DFT results

SiH4 adsorbed on Si-terminated C49-TiSi2(021) (axes a < c < b)
functional: rev-vdW-DF2
nearest surface Ti distance from adsorbate H: 1.94 Å
maximum Si–H bond distance in the adsorbate: 1.54 Å

θ-TaN [P-6m2], Cu on Ta's site
functional: r2SCAN
remark: not checked against measurements
relaxation volume ΔV_rel: -1.6 Å3
formation energy sensitivity to equibiaxial tensile strain in the (001) plane, ∂E_form/∂ε: -46 meV/%
strain coefficient of the formation energy for uniaxial stress along [100], tension positive: -16 meV/%

gaseous Hf(SiMe3)(OMe)3, name: trimethoxo(trimethylsilyl)hafnium
functional: ωB97M-V//ωB97X-D3(BJ)
remark: not checked against measurements
ionisation energy (vertical): 7.75 eV
adiabatic ionization energy: 7.04 eV

polar orthorhombic (space group No. 29) Hf0.5Zr0.5O2 co-substituted with Gd (6.25% of cation sites) and Sc (6.25% of cation sites) plus compensating O-site vacancies (3.12% of O sites), zero stress, single Hf14Zr14Gd2Sc2O62 SQS, single domain, axis 1 ∥ long axis, axis 3 ∥ P (fluorite reference)
functional: r2SCAN+rVV10
remark: not checked against measurements; the polar phase is strongly distorted; functionals disagree widely
33 component of the piezoelectric strain tensor d: 0.2 pm/V
thin-film piezoelectric coefficient d33,f along c, substrate-clamped: 0.39 pm/V

amorphous In-Ga-Zn oxide (In:Ga:Zn = 1:2:1), O atom (bonded to 1 In, 2 Ga and 1 Zn at 1.87 to 2.61 Å), defect-free, quenched sample 4
functional: HSE06 on r2SCAN geometries
remark: such values missed their lab check; a learned potential made the glass
NQCC C_Q for ¹⁷O: 3.95 MHz

Li3Au [#225], r2SCAN-relaxed structure
functional: r2SCAN
remark: the lattice has imaginary phonons at 295 K in one or more functionals
ρ₀λ figure of merit in the constant-mean-free-path approximation: 12.4 ×10⁻¹⁶ Ω m²

monoclinic hafnium(IV) oxide [#14], V(O)–H(i), -1 charge state, on the oxygen site with 4 hafnium neighbors between 2.14 and 2.25 Å
functional: r2SCAN
remark: such values missed their lab check
oxygen 1s initial-state core-level shift (CLS) in binding energy with respect to the pristine crystal, for the one atom with the lower value among 2 inequivalent types 2.4 Å from the center of the defect: -0.44 eV
initial-state O 1s core-level binding energy shift relative to the pristine crystal for an atom 2.4 Å from the defect center (higher value of 2 inequivalent site types at that distance): -0.18 eV
oxygen 1s initial-state core-level shift (CLS) in binding energy with respect to the pristine crystal, for the one atom with the lower value among 2 inequivalent types 2.7 Å from the center of the defect: -0.21 eV
initial-state O 1s core-level binding energy shift relative to the pristine crystal for an atom 2.7 Å from the defect center (higher value of 2 inequivalent site types at that distance): -0.14 eV
initial-state EB(defective) − EB(pristine) for O 1s, averaged over 2 atoms 3.0 Å from the defect center: -0.20 eV
oxygen 1s initial-state core-level shift (CLS) in binding energy with respect to the pristine crystal, for the one atom with the lower value among 2 inequivalent types 3.1 Å from the center of the defect: -0.30 eV

otherwise Br-saturated Si(001)(2×1), reaction SiH4(g) → SiH3* + H* (dissociative adsorption) at the two atoms of one dimer (bare Si and bare Si), surface supercell of 2.36 nm²
functional: transition-state theory on r2SCAN+rVV10
remark: this method missed its lab check on barriers
log10 of the reaction rate per free site in s⁻¹ from the gas at 1 Torr and 400 °C: 4.6
log10 of the reaction rate per free site in s⁻¹ from the gas at 1 Torr and 600 °C: 4.2
log10 of the reaction rate per free site in s⁻¹ from the gas at 1 Torr and 800 °C: 4.0
log10 of the reaction rate per free site in s⁻¹ from the gas at 1 Torr and 1000 °C: 3.9
log10 k_ads→TS (k in s⁻¹) at 400 °C: 10.8
log10 k_ads→TS (k in s⁻¹) at 600 °C: 11.2